DFT results

Compound & Symmetry & Case & Functional & Result \\
\hline
Cl5Lu2NO2 & Cm & - & rev-vdW-DF2 & volumetric mass density 3.81 g/cc; decomposition energy ΔE_d (compound minus competing phases) 117 meV/atom \\
cubic NaTaO3 & Pm-3m & - & r²SCAN, of the electrons alone & RI 2.155; optical birefringence 0.000 \\
B3CuMo2 & P-6m2 & - & r2SCAN meta-GGA & net spin moment 0.00 μB/atom \\
Tl2Hg3S4 & C2/c & start: r²SCAN & G0W0@r²SCAN & minimum direct gap from r²SCAN-based G₀W₀ 2.56 eV; lowest direct bandgap relative to the fundamental bandgap (one-shot GW from r2SCAN) 0.08 eV \\
LiNbO3-type O3SnZn & - & - & r2SCAN meta-GGA & dω/dP of the highest-frequency Γ-point mode 5.28 cm⁻¹ per GPa; mode Grüneisen parameter of the highest-frequency zone-center phonon 1.46; dω/dP of the highest-frequency Raman mode 5.57 cm⁻¹ per GPa; smallest zone-centre mode Grüneisen parameter γ_i (ω > 50 cm⁻¹) 0.56; bulk modulus under hydrostatic pressure 193 GPa; maximum phonon frequency ω_max at the Gamma point (no NAC) 700 1/cm \\
BrCdHgSb & Pmma & - & r²SCAN+D4 & net spin moment 0.00 μB/atom \\
AsCaCu & P63/mmc & - & HSE06 hybrid DFT & theoretical smallest direct band-gap energy E_g,dir 1.20 eV; volumetric mass density 4.91 g/cc; decomposition energy ΔE_d (compound minus competing phases) -130 meV/atom \\
La2LiRh & Fm-3m & - & anisotropic Eliashberg theory in PBEsol & anisotropic Eliashberg T_c 6.5 K \\
PTe2Zr2 & R-3m & - & r²SCAN+rVV10 & hyperbolic bandwidth 0.21 eV; C* 3; L* value 70; a* (CIE 1976 L*a*b*) -3; b* component in CIE L*a*b* color space 1; minimum ħω_p over polarizations 1.93 eV \\
CrF6Mg & R-3 & - & r²SCAN+U & formation energy -3.11 eV per atom \\
CaSn2 & R-3m & - & r2SCAN meta-GGA & formation energy -0.55 eV per atom \\
NaO4SmTi & P4/nmm & - & r²SCAN, of the electrons alone, at long wavelengths & RI 2.038; optical birefringence 0.092 \\
Cu3K3P2 & R-3m & - & PBEsol, quasi-harmonic to first order & average linear thermal expansion coefficient at 300 K (PBEsol) 29.8 ppm/K; average Grüneisen parameter at 300 K (PBEsol) 1.50; PBEsol thermal pressure coefficient at 300 K 2.59 MPa/K \\
Ba2HgMg2 & I4/mmm & - & r²SCAN, from the optical spectrum & ħω_p (Drude) 4.33 eV \\
FSb2SeSr & P21/m & - & r²SCAN+rVV10 & volumetric mass density 5.84 g/cc; decomposition energy ΔE_d (compound minus competing phases) 125 meV/atom; crystal binding energy relative to isolated atoms 3.89 eV per atom; D(E_F) 0.36 per eV per atom \\
Al2BaPt2 & P4/nmm & - & r²SCAN+rVV10 & V/N 20.8 Å³ per atom \\